Task: estimate the result of a mean-field microkinetic model on RPBE//rev-vdW-DF2 (worse than guessing on published processes) for thermal ALD of ScSi on Sc/Si-terminated ScSi(010) (axes c < a < b) from Sc(Me-amd)Cp2, then SiCl4, then H2 (doses: 10 Pa for 2 s then 100 Pa for 10 s then 100 Pa for 10 s, with 5 s purges, Me-amd: N,N'-dimethylacetamidinate) (remark: this model missed its lab check; the model has no silicide that is richer in Si; the precursor already loosens a ligand as it lands; the model has no sink for the precursor's carbon, so any that stays limits growth; some by-products' volatility is assumed; saturation is unsure, as dense layers rebuild the surface; no growth of ScSi, with solid ScCl3 favoured; that may be false, as this functional puts deposition too far uphill).
Answer: net GPC (Sc, 100 °C) 0.00 atoms/nm²